Computed values

Task: estimate the r²SCAN result for BaC3F in P-3m1.
Answer: bulk modulus 118 GPa